Computed values

HSE06 hybrid DFT predicts that a defect pair of Ga replacing Hf and H in an interstitial position in ordered Hf0.5Zr0.5O2 in Pc, #7 (polar orthorhombic phase, Hf and Zr in alternate (001) planes, charge -1, spin 1/2, about C1 symmetry, nucleus: Zr with 7 O at 2.03 to 2.28 Å, 3.28 Å from the atom with the most spin) (remark: this charge is never the stable one; the isotropic part lacks core polarization) has a ⁹¹Zr dipolar hyperfine term T (A∥ = a_iso + 2T) of -0.47 MHz.
PBEsol on HSE06 geometries predicts that a defect pair of La replacing Zr and an O monovacancy in baddeleyite (zirconium dioxide) (charge +2, spin 1/2, on the O site with 3 Zr at a mean 2.09 Å, about C1 symmetry, nucleus: Zr with 7 O at 2.04 to 2.25 Å, 2.21 Å from the atom with the most spin) (remark: the isotropic part lacks core polarization) has a ⁹¹Zr dipolar hyperfine term T (A∥ = a_iso + 2T) of 0.38 MHz.